Crystal; Space group; System; Theory; Remark; Peak photon energy emitted if electron capture by the 0 charge state is radiative [eV]
Si2ON2; Cmc21; La on Si's site; r2SCAN with HSE06 band edges; "the carriers may be the host's own; such peaks were too low in GaN; this method missed its lab check on levels"; 2.98